Computed values

tetragonal Pb₂HfTiO₆ (P4mm) by PBE+U → directionally averaged hole effective mass (harmonic mean) 0.551 m_e